## bare cubic TaN(100), distorted, O atom (bonded to H and C, and to Ta of the surface) of intact adsorbed iPrOH, coverage 0.65 per nm²
r2SCAN on r2SCAN+rVV10 geometries results
remark: the thin slab distorts; the surface is metastable, as it has a lower form
Bader atomic charge q(O) in the electronic ground state: -1.25 e
atoms-in-molecules (AIM) charge on O with the core vacancy present and its charge counted: -0.81 e
Bader electron gain ΔN of the adsorbate in response to core ionization (overestimates the transferred charge): 0.42

## the gas-phase reaction Si(NHEt)(NMe2)3 → Si(NH2)(NMe2)3 + C2H4
ωB97M(2)//PBE0-D3(BJ) results
remark: not checked against measurements
single-step barrier height in enthalpy at 298 K: 290.6 kJ mol⁻¹